At the LDA level, AgBiP2S6 monolayer, CuInP2S6 structure type (in a form with no polar shift, on the polar form's lattice) (remark: not checked against measurements) shows an energy relative to the polar form of 27.77 meV per 10-atom cell.
According to LDA, AgLaP2Se6 monolayer, CuInP2S6 structure type (in a form with no polar shift, on the polar form's lattice) (remark: not checked against measurements) has an energy relative to the polar form of 261.23 meV per 10-atom cell.
According to r2SCAN, CuLaP2S6 monolayer, CuInP2S6 structure type (in a form with the mobile ion in the middle plane, moved towards the other metal, on the polar form's lattice) (remark: not checked against measurements) has an energy relative to the polar form of 266.88 meV per 10-atom cell.